Simulation summary

| Compound | Space group | System | Theory | Remark | Result |
|---|---|---|---|---|---|
| TcZnPb2O6 | I4/m, No. 87 | - | DFT-PBEsol | doubtful: a missing or small moment may come from starting with too little spin, or none | density of states within about 0.2 eV of the Fermi level 0.449 states/eV per atom |
| Sn2Tl4FeSc2 | I4/mmm, No. 139 | - | DFT-r2SCAN | - | density of states within about 0.2 eV of the Fermi level 0.461 states/eV per atom; largest spin moment on one atom 2.700 μB |
| ZnNiAs | F-43m, No. 216 | - | DFT-PBEsol | - | density of states within about 0.2 eV of the Fermi level 0.399 states/eV per atom; mean Fermi velocity 7.192 10⁵ m/s |
| NbCu2Al | P63/mmc | - | WC | - | density of states within about 0.2 eV of the Fermi level 0.325 states/eV per atom |
| RuMn3Ti4 | Pmmm, No. 47 | - | DFT-PBEsol | - | density of states within about 0.2 eV of the Fermi level 0.917 states/eV per atom; spin polarisation near the Fermi level -38.81 %; largest spin moment on one atom 0.786 μB |
| In2Pd3 | Fddd, No. 70 | lattice fixed to that of Au3In2 | AM05 | - | density of states within about 0.2 eV of the Fermi level 0.445 states/eV per atom |
| B2 GaCo | Pm-3m, No. 221 | at 10 GPa | DFT-HSE06 | - | density of states within about 0.2 eV of the Fermi level 0.256 states/eV per atom; mean Fermi velocity 3.959 10⁵ m/s |
| Nb2WS6 | P-6m2, No. 187 | at 1.5 GPa | r2SCAN+D3(BJ) | - | density of states within about 0.2 eV of the Fermi level 0.561 states/eV per atom |
| MnCrP2 | P63/mmc | on the lattice of MnWP2 | DFT-r2SCAN | - | density of states within about 0.2 eV of the Fermi level 0.722 states/eV per atom; spin polarisation near the Fermi level -5.93 %; largest spin moment on one atom 3.359 μB |
| MoV2O6 | P-31m, No. 162 | - | WC | - | density of states within about 0.2 eV of the Fermi level 0.413 states/eV per atom; spin polarisation near the Fermi level 51.98 %; largest spin moment on one atom 1.298 μB |
| Co6PdFe2 | C2/m, No. 12 | - | DFT-r2SCAN | - | density of states within about 0.2 eV of the Fermi level 0.731 states/eV per atom; spin polarisation near the Fermi level -64.19 %; largest spin moment on one atom 3.007 μB |
| titanium carbide (TiC) | P-6m2, No. 187 | lattice fixed to that of WC | WC | - | density of states within about 0.2 eV of the Fermi level 0.222 states/eV per atom; mean Fermi velocity 2.798 10⁵ m/s |
| Sc2AuIn | P4/mmm | - | DFT-r2SCAN | - | density of states within about 0.2 eV of the Fermi level 0.632 states/eV per atom; mean Fermi velocity 4.130 10⁵ m/s |
| UYO4 | P4/mmm, No. 123 | - | DFT-PBEsol | doubtful | density of states within about 0.2 eV of the Fermi level 0.805 states/eV per atom; spin polarisation near the Fermi level 97.10 % |
| Zn4Pt5Co | P4/mmm, No. 123 | +1% (001) biaxial strain | r2SCAN+rVV10 | - | density of states within about 0.2 eV of the Fermi level 0.322 states/eV per atom; spin polarisation near the Fermi level -32.39 %; largest spin moment on one atom 2.249 μB |
| Rb2PdPtO4 | Amm2 | +1.2% biaxial strain in the (100) plane | DFT-r2SCAN | - | density of states within about 0.2 eV of the Fermi level 0.737 states/eV per atom; energy relative to the unstrained cell 0.784 meV/atom; mean in-plane stress, positive in tension 0.708 GPa |